Simulation summary

amorphous oxide of In and Zn in the atomic ratio 1:5, Zn atom (bonded to 4 O; 3.69 Å from the defect) at interstitial H (charge -1; as H on metal; nearest metals Zn at 1.7 Å, Zn at 1.7 Å, Zn at 2.9 Å, Zn at 3.1 Å and Zn at 3.2 Å)
functional: HSE06 on r2SCAN geometries
remark: such values missed their lab check; a learned potential made the glass; usually not the lowest form at this charge; the sign means little, as η is near 1
⁶⁷Zn quadrupole coupling constant (C_Q): -16.7 MHz

Mo (Im-3m, No. 229), interstitial N paired with Cu substituting for Mo, supercell, N_sites = 108
functional: DFT (r2SCAN)
remark: not checked against measurements; the interaction reaches far, so further shells and periodic images may matter
binding energy of the lowest-energy configuration found (positive = attractive): 0.806 eV

quartz-type GeO2, defect pair of Y on the Ge site and P on the Ge site, charge +1, spin 1/2, about C1 symmetry, nucleus: Y with 6 O at 2.04 to 3.00 Å, part of the defect, 2.48 Å from the atom with the most spin
functional: r2SCAN on HSE06 geometries
remark: a lower, rearranged state exists
spin density integrated over the atom's Voronoi cell: -0.009 electrons

4H-SiC (P63mc, No. 186), Ca on the C site, polytype 4H, h site of the C sublattice, charge q = +2, relaxed geometry with off-site Ca, free-carrier scattering omitted, defect density 1e20/cm³
functional: PBEsol (partly with r2SCAN force constants) + T-matrix and Boltzmann transport
remark: the same calculation in r2SCAN missed its lab check on dopants that give free carriers; the defect's scattering is probably a little low; may not be converged in the phonon mesh; rough, as its electronic state depends on the k-points
in-plane (⊥ c) lattice thermal conductivity at 300 K: 139 W m⁻¹ K⁻¹
lattice thermal conductivity along the c axis at 300 K: 126 W m⁻¹ K⁻¹

Ga7AlAs8 (F-43m), Bi on Al's site, an ordered alloy
functional: r2SCAN with HSE06 band edges
remark: such peaks were too low in GaN
PL band maximum ħω_max for radiative capture of a VBM hole in charge state 0: 0.69 eV

amorphous In-Zn oxide (In:Zn = 2:1), O atom (bonded to 3 In and 1 Zn; 3.15 Å from the defect) at an O vacancy (charge 0; the missing O was bonded to 3 In; nearest metals In at 1.6 Å, In at 2.0 Å, In at 2.1 Å, Zn at 3.6 Å and Zn at 3.6 Å)
functional: HSE06 on r2SCAN geometries
remark: such values missed their lab check; a learned potential made the glass
¹⁷O quadrupole coupling C_Q (eQV_zz/h): 3.77 MHz

C diffusion along the (21-31) twin boundary in hcp Ru
functional: DFT (PBEsol)
remark: the same calculation in r2SCAN missed its lab check
interstitial C migration energy along [-12-1-3]: 0.53 eV
migration barrier of the interstitial C (in the plane, perpendicular to [-12-1-3]): 1.50 eV

atomic hydrogen adsorbed on iridium (111) with CN preadsorbed at 6.2 per nm², 1.61 nm² of surface per periodic cell
functional: rev-vdW-DF2
remark: this method missed its lab check on clean surfaces; the search may have missed a lower arrangement of the layer; the clean surface's cell may differ in width
adsorption energy penalty vs. the clean surface (positive = weaker binding): 0.26 eV

wurtzite AlN (P63mc), Be on Al's site next to Ge on Al's site, charge +1, spin 1/2, about C1 symmetry, nucleus: Al with 4 N at 1.87 to 1.90 Å, 1.89 Å from the atom with the most spin
functional: DD-PBE0 on HSE06 geometries
remark: the isotropic part lacks core polarization
a_iso(²⁷Al): -26.9 MHz
²⁷Al anisotropic hyperfine constant b (A∥ = a + 2b): 1.02 MHz

TaN (P-6m2, No. 187), Os diffusion by exchange with a vacancy, substitutional on the N site, paired with V_N
functional: DFT (r2SCAN)
remark: not checked against measurements; may not be converged with the cell's size
solute–vacancy binding energy (positive = attractive): 2.60 eV

zinc-blende Si0.5Ge0.5 (F-43m, No. 216), Zn on the Si site, an ordered alloy, charge 0, spin 1, about C3v symmetry, nucleus: Ge with 1 Zn at 2.37 Å and 3 Si at 2.39 Å, 3.99 Å from the atom with the most spin
functional: r2SCAN on HSE06 geometries
remark: probably depends on the cell's size; rough, as it's sensitive to the k-mesh; the isotropic part lacks core polarization
⁷³Ge isotropic HF parameter a: 1.69 MHz
⁷³Ge axial hyperfine parameter b (defined by A∥ = a + 2b): 0.34 MHz

a-In–Ga–Zn–O with cation ratio In:Ga:Zn = 10:1:1, In atom (bonded to 6 O; 3.83 Å from the defect) at interstitial H (charge -1; as H on metal; nearest metals In at 1.7 Å, Zn at 2.2 Å, Ga at 3.0 Å, In at 3.1 Å and In at 3.5 Å)
functional: DFT (r2SCAN)
remark: such values missed their lab check, which had only other elements; a learned potential made the glass; usually not the lowest form at this charge; includes a lasting rearrangement of the glass
¹¹⁵In NQCC (C_Q): 247 MHz
η (EFG): 0.54

the reaction CHCHCCHCHCHCC* + O* → CHCHCCCHCHCC* + OH* on Rh(100)
functional: r2SCAN+rVV10//rev-vdW-DF2
remark: not checked against measurements
reaction energy E_rxn, non-interacting separate adsorbates: 0.29 eV

Ni2Si (Pnma, No. 62), Ag on the Ni site, most stable of the symmetry-inequivalent sites, chemical-potential limits from the pure elements or the onset of spontaneous vacancies, other compounds neglected
functional: optB86b-vdW on r2SCAN geometries
remark: not checked against measurements
dissolution energy of Ag from bulk Ag (Ni-rich): 1.89 eV
dissolution energy of Ag from bulk Ag (Si-rich): 1.09 eV

CuI adsorbed on the C2H5-precovered Al-terminated θ-CuAl2(001) surface (6.2 C2H5/nm²), 1.46 nm² of surface per periodic cell
functional: rev-vdW-DF2
remark: the surface itself rearranges; the layer rearranges into a higher form than its reference, and a lower one may exist; the layer has a lower arrangement that the search missed
minimum Cu-Cu bond length between adsorbate and surface: 2.36 angstrom
nearest surface Al distance from adsorbate Cu: 2.58 angstrom
d(Cu–I) in the adsorbate: 2.45 angstrom

(0001) face of hexagonal-phase La2O3 after hydroxylation, with OH at an areal density of 10.0 nm⁻², Si atom (in H2ISi; bonded to 2 H and I, and to O of the surface) of reacted SiH2I2 (split into H2ISi (on O) and I (on La)), surface coverage 0.83 nm⁻²
functional: r2SCAN on r2SCAN+rVV10 geometries
remark: one of several forms of this termination; the surface is metastable, as it has a lower form; other products may be lower
atoms-in-molecules (AIM) charge on Si in the ground state: 2.68 e

interstitial O defect in the near-interface region of a SiO2/4H-SiC(11-20) stack, 0.4 Å into the amorphous SiO2 from interface 2, bonded to 1 C + 2 Si at charge 0, bonded to 2 Si at charge -2, Fermi level at the VBM of 4H-SiC, against O2 molecules
functional: hybrid DFT (HSE06)
remark: one site in one model; not checked against measurements
formation energy (q = 0): 0.73 eV

NiSi (Pnma, No. 62), V randomly substituted for Ni, defect site fraction 3.1/100 overall, 6% on Ni sites, spin-polarized with FM initial guess
functional: DFT (PBEsol)
approximate percentage of the projected density of states at EF on Ni atoms: 66 %
approximate percentage of the projected density of states at EF on Si atoms: 16 %
approximate percentage of the projected density of states at EF on V atoms: 18 %

N substituting for O near the interface of Al2O3 on Al0.25Ga0.75N(0001), 0.7 Å into amorphous Al2O3 from interface 1, Ga face (0001) of Al0.25Ga0.75N against Al2O3, site bonded to 2 Al + 1 Ga
functional: hybrid DFT (HSE06)
remark: one site in one model; this method missed its lab check
+1/0 trap level above the Al0.25Ga0.75N valence band edge: 1.34 eV
(+1/0) charge transition level below the CBM of Al0.25Ga0.75N: 2.38 eV
thermodynamic charge-state transition energy (+1/0) measured from the valence band top of amorphous Al2O3: 1.62 eV
CTL (+1/0) depth below the a-Al2O3 CBM: 3.81 eV
0/-1 trap level above the Al0.25Ga0.75N valence band edge: 2.44 eV
(0/-1) charge transition level below the CBM of Al0.25Ga0.75N: 1.27 eV

ZrN (Fm-3m), free-standing 3.04 nm thick (111) film, 23 atomic layers, both faces Zr-terminated
functional: DFT (r2SCAN)
remark: magnetic here, unlike the bulk, perhaps spuriously; functionals differ widely on its moments
maximum atomic magnetic moment: 0.31 μ_B
lowest signed atom-resolved magnetic moment (positive along the largest moment): -0.31 μ_B
sum of local magnetic moments per 23-atom cell: 0.00 μ_B

gaseous AlFBr, name: bromofluoroaluminium
functional: binary-encounter-Bethe (BEB) theory on G0W0 levels//ωB97X-D3(BJ)
remark: not checked against measurements
position of the maximum in the electron ionisation cross-section: 67 eV

a-In–Ga–Zn–O with cation ratio In:Ga:Zn = 5:1:3, O atom (bonded to 3 In; 3.74 Å from the defect) at interstitial H (charge -1; as a hydroxyl; nearest metals In at 2.3 Å, Zn at 2.5 Å, In at 2.5 Å, In at 2.7 Å and Zn at 3.0 Å)
functional: HSE06 on r2SCAN geometries
remark: such values missed their lab check; a learned potential made the glass; metals trap two of the electrons, and in HSE06 such forms are almost never as stable as charge +1; includes a lasting rearrangement of the glass
¹⁷O quadrupole coupling C_Q (eQV_zz/h): 5.77 MHz

bare W(110), N atom (in H3N2; bonded to H and N, and to 2 W of the surface) of the adsorbed product of the step N2H4 → NHNH2* + H* (N2H4 dissociates at a bond to H), coverage 0.88 per nm²
functional: r2SCAN ΔSCF on r2SCAN+rVV10 geometries
remark: its lab check passed, but had no case like this; the product may have lower forms
N 1s core-level binding energy relative to EF (calibrated against one experimental peak): 399.52 eV

β-Si3N4(0001) with 6.0 NH2 and 6.0 NH per nm², reaction N-H* + SiH2Me2 → N-SiHMe2* + H2 (first ligand exchange), 1.50 nm² cell
functional: r2SCAN+rVV10
slab HOMO energy vs. vacuum before reaction: -4.24 eV
vacuum-referenced LUMO level of the slab prior to the reaction: -0.54 eV
change in the supercell dipole moment along the outward surface normal from the pre-reaction surface to the TS: -0.47 e Å